Simulation summary

| Crystal | Space group | Case | Method | Remark | Result | experiment |
|---|---|---|---|---|---|---|
| WP | P63mc | (10-10) surface, 7.8 Å film | WC | doubtful: it includes the strain energy of another functional's geometry | surface energy γ 0.2 J m-2 | - |
| CrLi2O3 | Cc, no. 9 | (010) slab, 8.4 Å slab | DFT (PBE) | - | ionisation energy 4.9 eV | - |
| zinc-blende SiGe | F-43m | - | DFT (PBEsol) | - | computed E_g 0.5 eV | Si0.5Ge0.5 (alloy, amorphous): optical gap = 1.45 eV (film, hydrogenated a-Si,Ge:H, about 50 at.% Ge, glow discharge, Tauc plot) |
| Hf2Zr4CN5 | C2/m | - | PET-MAD-S 1.6 (machine-learned potential) | - | Hill shear modulus 142.2 GPa; VRH Young's modulus 348.3 GPa; Γ-point frequency of the computational cell's topmost phonon branch 592.6 cm⁻¹; energy relative to the composition-weighted average of Hf6CN5 and Zr6CN5 in their C2/m forms -11.48 meV atom⁻¹; VRH Poisson's ratio 0.225; longitudinal wave speed c_L in a polycrystal 6.609 km s⁻¹ | - |
| O3SSc4Se2 | C2, no. 5 | (100) slab, 17.5 Å slab | r²SCAN+D3(BJ) | doubtful: the cells may differ in a second way, such as a distortion that only some of them made, so their differences needn't come from the stated change | ionisation energy 4.6 eV | - |
| GaInN2 | R3m, no. 160 | (11-20) slab, 10.2 Å slab | PW91 | - | conduction band minimum below the vacuum level 4.5 eV | - |
| BrH2LiO | Cmcm, no. 63 | Se on the Br site (SeBr), sublattice concentration 1/8 | PW91 | doubtful: it includes the strain energy of another functional's geometry | substitutional energy 2.7 eV | - |
| MgHgS2 | R3m | (11-20) surface, 6.2 Å film | HSE06@PBE | - | ionisation energy 6.5 eV | - |